Simulation summary

With r2SCAN+rVV10, we obtain for monoclinic Tl2TbDyS4 in P2/m a mean atomic volume of 25.8 Å³/atom.
With r2SCAN+U+rVV10, we obtain for trigonal KAgFe2Cl8 in P-3m1 a Cl 3p electron count per atom (filled states) of 5.6 and an occupied Cl 3p band center relative to the valence band maximum of -2.04 eV.
Calculations on orthorhombic Sr2FeScO5 in Cmc21 with r2SCAN+U yield a mean atomic volume of 13.4 Å³/atom.
With DFT-r2SCAN, we obtain for orthorhombic Sr2PdCuAs4 in Amm2 an imaginary dielectric function ε2 (interband only) at 3 eV of 7.1 and an imaginary dielectric function ε2 (interband only) at 5 eV of 8.1.